Computed values

PBEsol run on Cl at the Σ11 (332)[1-10] symmetric tilt grain boundary in fcc Cu, 0.83 solute atoms per nm² (remark: the same calculation in r2SCAN missed its lab check) finished: minimum segregation energy over all sites, relative to the most stable bulk Cu site (negative if bound) = -0.84 eV